According to PET-OMAD-S (machine-learned potential), NaCl-type zinc(II) sulfide has a relative energy vs. the P63mc polymorph of 269.5 meV/atom.
According to DFT-HSE06, β-carborundum (remark: doubtful: it includes the strain energy of another functional's geometry) has a relative energy vs. the P63mc polymorph of -0.28 meV/atom.